crystal & symmetry & system & functional & remark & result \\
\hline
Ba$_3$HfSn$_2$O$_9$ & P$\bar{3}$m1 & - & PBEsol & - & calculated largest E$_g$ near the Fermi energy 2.662 eV; calculated HOMO-LUMO gap 2.662 eV \\
hafnium silicate & I4$_1$/amd & sodium substituting for hafnium, 16.7% Na & PBEsol & doubtful: the moment doesn't fit the electron count, so bands are partly filled on this k-mesh & net μ$_{spin}$ per cell 2.778 μ_B; maximum spin magnetic moment on a single atom 0.401 μ_B \\
trigonal Na3InCl6 & P-31c & S substituting for Cl, 1 in 24 & PBEsol & - & energy of substitution 2.98 eV \\
Sc$_3$Pd$_7$ & P$\bar{1}$ & - & PBEsol & - & lattice parameter a 4.007 Å; b lattice parameter 5.564 Å; unit-cell edge length c 7.518 Å \\